Simulation summary

amorphous InGaZnO4 (a-InGaZnO4), Zn atom (bonded to 4 O at 1.94 to 2.02 Å), pristine structure from quench run 7
functional: HSE06 on r²SCAN geometries
remark: such values missed their lab check; a learned potential made the glass
⁶⁷Zn C_Q: -11.3 MHz